When LiAlB4 (space group P6/mmm) (spin-orbit: if heavy) is calculated with linear response in r2SCAN, the electron-phonon coupling constant λ is 0.64.